Calculated properties

At the PBEsol level, Cd4FeOTeSe3 (P1) shows a formation energy of -0.45 eV per atom. According to r2SCAN, N_{O} in Sn2OF5 (C2/m, no. 12) (1 in 4) has a substitution energy of 4.65 eV.